Formula & Space group & Case & Functional & Remark & Result \\
\hline
C$_{4}$H$_{9}$N & No. 14 & +2.25% shear strain between [100] and [010] & r2SCAN+D3(BJ) & - & energy relative to the unstrained cell 0.112 meV/atom; shear stress 0.131 GPa \\
YPd$_{2}$Bi & No. 221 & - & DFT (r2SCAN) & - & energy of formation -0.65 eV per atom \\
AlSn2TaO6 & Fm-3m & - & DFT (PBEsol) & - & lowest optical phonon at the zone centre (negative if imaginary) -119.1 cm⁻¹; onset of strong absorption (10 per μm) 3.003 eV; reflectance at 589 nm 27.21 %; refractive index at 589 nm 3.153; refractive index at 193 nm 1.497; extinction coefficient at 193 nm 2.143 \\
C$_{26}$H$_{12}$Br$_{4}$FeO$_{2}$S$_{12}$ & No. 15 & - & HSE06+D3(BJ) & - & largest spin moment on one atom 3.988 μB \\
MgSnPSb & I212121 & on the lattice of MgSnPAs & hybrid DFT (HSE06) & - & calculated band gap 1.18 eV \\
Cs$_{4}$RbLiO$_{2}$Se & No. 123 & - & hybrid DFT (HSE06) & - & density 3.849 g/cm³; mean distance to the nearest neighbour 2.646 Å; lattice constant a 5.822 Å; lattice constant c 9.355 Å; mean distance from the Li site to its 2 nearest neighbours 1.770 Å \\
HfSn$_{4}$Se$_{10}$ & No. 164 & - & SevenNet-0+D3(BJ) (machine-learned potential) & doubtful: it relaxed to a cell whose proportions differ from the given one's by over 8%; without LO-TO splitting & top optical phonon 202 cm⁻¹ \\
Ti$_{2}$AuNiCu$_{2}$In$_{2}$ & No. 115 & - & AM05 & - & density of states within about 0.2 eV of the Fermi level 0.332 states/eV per atom \\